According to ωB97M-V/SMD//B3LYP-D4, reaction of Sn(CH3)2(OH)-OSn(OH)2CH3 with OH⁻ in water breaking the Sn-O bond (cluster model of a tin-oxo resist) (hydrolytic pathway, 1 M etchant, 3 added explicit waters) (remark: this method missed its lab check; rough, as its top isn't a saddle; the metal has fewer neighbors than in many solids, so may react far more easily than its film; the metal may hold too few waters; ωB97M-V's barriers on metals are below measured ones; forms with a further bridge, which can be much lower, were left out) has a Gibbs free energy barrier at 25 °C (largest rise from the reactants or any preceding minimum) of 16.0 kJ/mol and a log10(k_Eyring/s⁻¹) per bond at 25 °C with 1 mol/L etchant of 10.0.

At the PBE0-D3(BJ)/SMD//B3LYP-D4 level, the aqueous cleavage of the Si-C bond of Si(OH)F2-CH2SiH3 (a cluster model of SiC or SiCO) by water (helped by NH3) (3 further explicit waters, etchant at 1 mol/L, associative path) (remark: this method missed its lab check) shows a Gibbs free energy barrier at 25 °C (largest rise from the reactants or any preceding minimum) of 132.3 kJ/mol and a log10(k_Eyring/s⁻¹) per bond at 25 °C with 1 mol/L etchant of -10.4.